Simulation summary

With r2SCAN+rVV10, we obtain for C19H16N2OS (P1) an elastic constant (C11) of 14.9 GPa, an elastic constant (C12) of 8.5 GPa, an elastic constant (C13) of 9.6 GPa, an elastic constant (C22) of 21.9 GPa, an elastic constant (C23) of 7.9 GPa and an elastic constant (C33) of 21.4 GPa.
Calculations on Mg2AgGa2Al2 (C2/m) with r2SCAN yield an elastic constant (C46) of 1.7 GPa.
Calculations on TiTaMo2 (Fm-3m) with r2SCAN yield an elastic constant (C11) of 292 GPa, an elastic constant (C12) of 167 GPa and an elastic constant (C44) of 31.9 GPa.
With r2SCAN, we obtain for Zr7Ni10 (Cmce) an elastic constant (C44) of 54.2 GPa, an elastic constant (C55) of 45.7 GPa and an elastic constant (C66) of 39.5 GPa.
With r2SCAN+rVV10, we obtain for Y4ZnTe3 (Cmmm) an elastic constant (C11) of 107 GPa, an elastic constant (C12) of 20.3 GPa, an elastic constant (C13) of 65.7 GPa, an elastic constant (C22) of 140 GPa, an elastic constant (C23) of 17.2 GPa and an elastic constant (C33) of 106 GPa.
Calculations on Hf2Zr2C3 (C2/m) with r2SCAN yield an elastic constant (C46) of 3.3 GPa.
With r2SCAN, we obtain for Pr2Ta2O7Cl2 (C2/m) an elastic constant (C46) of 2.8 GPa.
Calculations on SrCu2F8 (C2/m) with r2SCAN+rVV10 yield an elastic constant (C11) of 34.7 GPa, an elastic constant (C12) of 37.0 GPa, an elastic constant (C13) of 17.3 GPa, an elastic constant (C22) of 126 GPa, an elastic constant (C23) of 38.5 GPa and an elastic constant (C33) of 44.8 GPa.